DFT results

With r²SCAN on r²SCAN+rVV10 geometries, we obtain for a surface Cu atom (bonded to O, and to N of the adsorbate; 0.6 Å below the adsorbate-free surface's top heavy atom) beside intact adsorbed aniline on clean Cu2O(111) slab (adsorbed at a surface density of 0.81 × 10¹⁴ per cm²) (remark: another termination may be more stable; the surface is metastable, as it has a lower form; includes a rearrangement of the slab) a Bader charge on Cu in the ground state of 0.52 e and a final-state partial charge on Cu from Bader analysis, including the charge of the core hole of 1.08 e.